Simulation summary

As6 Ca3 Ni20 [Fm-3m, cubic] | r2SCAN | ρ: 7.56 g/cm3 | cohesive energy: 4.23 eV/atom | DOS at EF: 0.307 per eV per atom
O24 Pb4 Pt3 Sn5(201) surface [P2, monoclinic] | r2SCAN | surface energy σ: 1.1 J/m²
Pt1 Se2 Sn2 [Pca21, orthorhombic] | r2SCAN+rVV10 | sliding energy barrier: 3.76 meV Å⁻² | sliding energy barrier (higher value if there are two interlayer gaps): 3.76 meV Å⁻²
lithium antimony hexafluoride [R-3, rhombohedral] | DD-r2SCANH with spin-orbit coupling | computed band gap: 12.0 eV
C4 N1 Nb1 Ti4 [I4/m, tetragonal] | r2SCAN | V/N: 10 Å^3/atom
Al1 C1 Mo2 [P-6m2, hexagonal] | r2SCAN | ρ: 7.32 g/cm3 | formation energy with respect to competing phases: 156 meV per atom | cohesive energy: 5.70 eV/atom | DOS at EF: 0.62 per eV per atom
Sr5O2(AsO4)2 [P21] | HSEsol | magnetic moment per atom: 0.0 μB/atom
holmium digallide [P6/mmm, hexagonal] | HSE06 | ρ: 8.16 g/cm3 | formation energy with respect to competing phases: -49 meV per atom
ilmenite cadmium metastannate | an optimally tuned hybrid with spin-orbit coupling | computed band gap: 3.4 eV [experiment: band gap 3.07 eV (ilmenite)]
F30 Sn3 Ti5 [P1, triclinic] | r2SCAN+U+rVV10 | magnetic moment per atom: 0.0 μB/atom
B5 Rh5 Ti2 [P3m1, trigonal] | r2SCAN | ρ: 8.23 g/cm3 | formation energy with respect to competing phases: 173 meV per atom | cohesive energy: 6.18 eV/atom | DOS at EF: 0.46 per eV per atom
O5 Si1 W1 [I4/m, tetragonal] | r2SCAN+rVV10 | shear modulus: 39 GPa | Young's modulus: 100 GPa
Hf9 O21 Ta1 Tl1 [P-1, triclinic] | r2SCAN | bulk modulus: 127 GPa
Rb1 S3 Sb1 [P21, monoclinic] | r2SCAN+rVV10 | magnetic moment per atom: 0.0 μB/atom
CaZnF4 [I41/a] | r2SCAN+rVV10 | ρ: 4.03 g/cm3 | cohesive energy: 4.68 eV/atom
Mg5 S1 Se3 Te1(31-2) surface [Cm, monoclinic] | r2SCAN+rVV10 | surface energy σ: 0.5 J/m²